According to PBE+D3(BJ), Au3Cu3In2Sn (P3m1) has a calculated band gap of 0.00 eV. At the rev-vdW-DF2 level, Zr3CN2 (Immm) shows a calculated band gap of 0.00 eV.